First-principles data

- Ba$_5$Ga$_6$O$_{14}$ in P2$_1$/c, temperature: 300: r2SCAN κ$_{ph}$ ∥ c (300 K, BTE, r2SCAN) 1.13 W m⁻¹ K⁻¹
- PbTi$_2$O$_5$ in C2: r2SCAN mass density 6.43 g/cm^3, formation energy ΔE$_{cp}$ relative to the most competing phases 14 meV atom⁻¹, E$_{coh}$ 6.13 eV/atom
- Gd2Si2O7 in P21/c: Boltzmann equation in r2SCAN ratio of coherence conductivity κ$_c$ to total lattice thermal conductivity κ$_L$ at room temperature (BTE with the r2SCAN functional) 14.91 %, average phonon linewidth-to-frequency ratio at room temperature from the Boltzmann transport equation with r2SCAN 1.85 %
- Ti$_4$GeSi$_3$ in P2$_1$/m: r2SCAN, Reuss's bound at 300 K r2SCAN Reuss-averaged bulk modulus at room temperature 143.3 GPa
- ZrW$_7$ in P4/mmm: linear response in r2SCAN EPC constant λ 0.22
- DySCl in P21/c: r2SCAN+rVV10 modulus of rigidity 27 GPa, elastic modulus (E) 71 GPa
- TmPdP in Pnma: r2SCAN+rVV10 ΔH$_f$ -1.4 eV/atom
- Zr$_4$NiZn in P4/mcc: r2SCAN bulk elastic modulus 112 GPa